Computed values

rhombohedral RbRu(NH3)6(ClO4)2Cl2 [R-3, #148] by r2SCAN+rVV10 -> opposite-spin valence band edge below the VBM 0.46 eV, spin splitting between the conduction band edges 2.89 eV
trigonal Cs3Cm(PO4)2 [P-3m1, #164] by r2SCAN -> formation energy -2.72 eV per atom
orthorhombic Y3InC3 [Pmma, #51] by r2SCAN -> R(450 nm) 39 %, R(550 nm) 37 %, R(633 nm) 39 %, R(650 nm) 40 %
triclinic KMg(SO4)2 [P-1, #2] by r2SCAN -> absolute energy difference between the majority- and minority-spin VBMs 0.18 eV
tetragonal Ba2Pd3InSb4 [P-4m2, #115] by r2SCAN+rVV10 -> Bader volume averaged over Ba sites 26.4 Å^3, Bader volume averaged over Pd sites 22.7 Å^3, Bader volume averaged over In sites 22.7 Å^3, Bader volume averaged over Sb sites 27.6 Å^3
K3Eu(PO4)2 [P21/m] by r2SCAN -> opposite-spin valence band edge below the VBM 0.07 eV, spin splitting between the conduction band edges 3.94 eV
cubic ScMgAgGa [F-43m, #216] by r2SCAN -> average Sc Bader charge 1.46 e, average Mg Bader charge 1.56 e, average Ag Bader charge -1.48 e, average Ga Bader charge -1.55 e
VIrPt2 [Ama2] by r2SCAN + SOC -> magnetic anisotropy constant K 2.23 MJ/m³, magnetocrystalline anisotropy (MCA) 0.80 meV per magnetic atom